DFT results

rev-vdW-DF2 predicts that an ordered monolayer of the thiol C4H10S (R-SH → RS* + ½ H2, R = butyl) on bare Cu(111) (5.21 molecules per nm², 2 per cell) (remark: this kind of calculation missed its lab check; without the metal adatoms that real thiolates bind) has a d<sub>SAM</sub> (top uncoated-surface atom to top adsorbate atom, excl. H) of 6.2 Å.

rev-vdW-DF2 predicts that an ordered monolayer of the carboxylic acid C12H24O3 (R-COOH → RCOO* + H*, R = 11-hydroxyundecyl, H* on a surface anion) on bare α-Al2O3(0001) (5.11 molecules per nm², 1 per cell) (remark: this kind of calculation missed its lab check) has a d<sub>SAM</sub> (top uncoated-surface atom to top adsorbate atom, excl. H) of 15.7 Å.

rev-vdW-DF2 predicts that an ordered monolayer of the thiol C18H38S (R-SH → RS* + H*, R = octadecyl, H* on a surface anion) on bare (101)-oriented anatase TiO<sub>2</sub> substrate (2.58 molecules/nm², 1 per cell) (remark: this kind of calculation missed its lab check; protons moved, so the layer isn't quite the equation's product) has a d<sub>SAM</sub> (top uncoated-surface atom to top adsorbate atom, excl. H) of 12.0 Å.

rev-vdW-DF2 predicts that an ordered monolayer of the phosphonic acid C11H25O3P (R-PO(OH)2 → RPO3H* + ½ H2, R = undecyl) on (110) face of bare molybdenum (3.58 molecules/nm², 1 per cell) (remark: this kind of calculation missed its lab check) has a d<sub>SAM</sub> (top uncoated-surface atom to top adsorbate atom, excl. H) of 11.8 Å.